Cu2GdLaO4 in C2/m, no. 12; SevenNet-0 (machine-learned potential); B0: 105 GPa
Ni3Ho4Ge12 in Pmm2, no. 25; DFT-PBE; atomic volume: 19 Å³/atom
CuPt-ordered Al0.5Ga0.5As in R3m, no. 160; PET-OMat-S (machine-learned potential); wavenumber of the lowest-lying optical phonon at the Brillouin zone centre (negative if imaginary): 64.83 1/cm
InYP2 in P4/mmm, no. 123; rVV10 (remark: without LO-TO splitting); top zone-centre optical mode: 258 1/cm
c-zirconium oxide; DFT-PBE; C44: 60.15 GPa; VRH Poisson's ratio: 0.310; longitudinal sound speed in the polycrystalline material: 7.817 km/s; aggregate shear-wave velocity VS: 4.104 km/s; elastic Debye temperature θD: 611.3 K [measured: C44 = 60 GPa (cubic, single crystal), Poisson's ratio = 0.32 (cubic, ceramic, cubic form); ZrO2 (phase not stated): longitudinal speed of sound = 7020 m/s (ceramic, sample density 5.70 g/cm3), transverse speed of sound = 3660 m/s (ceramic, sample density 5.70 g/cm3)]
CuS (cupric sulfide) in Pmmn, no. 59; r²SCAN+D3(BJ); E_f: 0.0 eV/atom [measured: CuS (hexagonal, P63/mmc): formation enthalpy = -53 kJ/mol, or -0.275 eV/atom]
ordered Cd0.5Hg0.5Te in P4/mmm, no. 123; DFT-PBEsol; atomic volume: 27 Å³/atom
hexagonal DyH3O3 in P63/m, no. 176; DFT-PBE; crystallographic density Dx: 5.649 g/cm³; mean nearest-neighbour distance: 1.182 Å; a-axis length: 6.385 Å; length of lattice vector c: 3.555 Å; average Dy-site bond length (15 nearest neighbors): 2.583 Å [measured: density = 5.86 g/cm³, a = 6.28, c = 3.569 Å (hexagonal)]
cubic SrF2 in Fm-3m, +1.5% biaxial strain in the (001) plane, other dimensions held; MACE-MPA-0 (machine-learned potential); E_strain: 3.571 meV/atom; direction-averaged in-plane stress σip (positive for tension): 2.171 GPa
ordered In0.5Ga0.25Al0.25As in Pmm2, no. 25, -1.6% (100) biaxial strain; DFT-PBEsol (remark: doubtful: the gap is so narrow that the bands may be inverted); direction-averaged hole mass mh (harmonic mean): 0.061 m_e
cementite-type trinickel carbide, ε = +3.6% along [001], all other strain components zero; DFT-PBEsol; DOS within ~0.4 eV of EF: 0.729 states/eV per atom; E_strain: 12.36 meV/atom; σ_uniaxial (tensile > 0): 11.82 GPa
PtMoSe4 in P2/m; rev-vdW-DF2; atomic volume: 21 Å³/atom
Fe4CoNi3 in I4/mmm; PET-OMat-S (machine-learned potential); E_f: 0.0 eV/atom
wurtzite mercuric telluride; DFT-PBE; C44: 10.61 GPa; VRH Poisson's ratio: 0.332; longitudinal sound speed in the polycrystalline material: 2.626 km/s; aggregate shear-wave velocity VS: 1.317 km/s; elastic Debye temperature θD: 132.0 K [measured: HgTe (F-43m): Poisson's ratio = 0.35 (290 K, Hill average from single-crystal stiffnesses), longitudinal speed of sound = 2.76 km/s (298 K); HgTe (zincblende, F-43m): Debye temperature = 148 K (calorimetric, low-temperature limit)]
ordered Sb0.5P0.5As2Ga2 in Cm, no. 8; GFN1-xTB (tight binding); wavenumber of the lowest-lying optical phonon at the Brillouin zone centre (negative if imaginary): 31.89 1/cm
InOBr (indium oxide bromide) in Pmmn, no. 59; PBE+D2; atomic volume: 21 Å³/atom
In3I2Br in P-6m2; PET-OMAD-S (machine-learned potential); Voigt–Reuss–Hill shear modulus: 4.45 GPa; VRH-averaged elastic modulus E: 12.27 GPa; C11: 17.90 GPa; C12: 14.46 GPa; C13: 18.66 GPa; C33: 28.59 GPa
Ca2ScNbO6 in P4/mmm; DFT-PBEsol; atomic volume: 13 Å³/atom
GaInO3 in R3c, no. 161; DFT-PBE; crystallographic density Dx: 6.730 g/cm³; mean nearest-neighbour distance: 1.998 Å; a-axis length: 5.323 Å; length of lattice vector c: 14.03 Å; average O-site bond length (4 nearest neighbors): 2.129 Å
La2O2Te (lanthanum oxytelluride) in I4/mmm, no. 139; DFT-PBE; E_f: -3.0 eV/atom
FeMn2P2O8 in P21/c, no. 14; PBE+U; magnetization M: 0.0 μB/atom
FeCrCl4 in Cm, no. 8; rev-vdW-DF2; atomic volume: 21 Å³/atom
face-centered cubic tantalum metal; SCAN (remark: doubtful: the cell is unstable against strain in DFT); C11: 90.88 GPa; C12: 255.4 GPa; C44: 28.89 GPa
ordered InCl0.5Br0.5, free-standing 2D crystal, ε_biax = +3% in plane; DFT-PBEsol (remark: doubtful); E_vac − E_CBM: 2.8 eV
ZnCuSe2 in R3m, no. 160, (0001)-plane biaxial strain: +2%, cell clamped out of plane; PET-OMat-S (machine-learned potential); E_strain: 7.518 meV/atom; direction-averaged in-plane stress σip (positive for tension): 2.602 GPa
MoVN2 in P3m1, no. 156; SevenNet-l3i5 (machine-learned potential); Voigt–Reuss–Hill shear modulus: 124.5 GPa; VRH-averaged elastic modulus E: 328.6 GPa; C11: 440.3 GPa; C12: 205.9 GPa; C13: 202.1 GPa; C33: 691.0 GPa
ordered HfS1.5Se0.5 in P3m1, no. 156, +3% (0001) biaxial strain; PBE+D3(BJ); direction-averaged hole mass mh (harmonic mean): 0.650 m_e; E_strain: 17.68 meV/atom; direction-averaged in-plane stress σip (positive for tension): 4.345 GPa
Ni6GeSi2 in P-62m, no. 189; SevenNet-0 (machine-learned potential) (remark: without LO-TO splitting); top zone-centre optical mode: 349 1/cm
Co3Mn in Pm-3m, +1% biaxial strain in the (001) plane; DFT-PBEsol (remark: doubtful); computed E_gap: 0.0 eV
ZnSiN2 (zinc silicon nitride) in R-3m, no. 166; DFT-PBE; effective mass of electrons: 0.43 m_e
Ge2ZrTiO6 in Pmm2; SevenNet-l3i5 (machine-learned potential); atomic volume: 14 Å³/atom
RuTiSr2O6 in P4/mmm, no. 123; DFT-PBEsol (remark: doubtful); spin polarization near the Fermi level: 18.52 %; largest atomic spin magnetic moment: 0.343 μ_B